DFT results

When Σ3 (112)[11̄0] symmetric tilt grain boundary of CsCl-structured NiAl with substitutional P on Ni sites (1.24 solute atoms/nm²) is calculated with r²SCAN (remark: not checked against measurements), the segregation energy at the most favourable site relative to the corresponding bulk NiAl site, negative if bound is -0.80 eV.